Calculated properties

According to rev-vdW-DF2, MoF5* on Mo3Si(110) (Si-terminated) with 14.8 F per nm² pre-adsorbed (in-plane cell area 1.35 nm²) (remark: the surface itself rearranges; an adsorbed state may be short-lived; the layer has a lower arrangement that the search missed; may include a further rebuilding of the surface) has a shortest bond from adsorbate F to surface Mo of 2.09 Å and a longest Mo-F bond length within the adsorbate of 2.10 Å.